First-principles data

## Co(CH<sub>2</sub>CHCH<sub>2</sub>)(CO)<sub>3</sub> on Si-terminated CoSi<sub>2</sub>(111) with 8.1 Cl atoms per nm² preadsorbed, 1.49 nm² cell
rev-vdW-DF2 results
remark: the surface itself rearranges
r<sub>max</sub>(Co–C), adsorbate-internal bonds: 2.11 Å
length of the C–C bond in the adsorbed state: 1.41 Å
d(C–O) in the adsorbate: 1.15 Å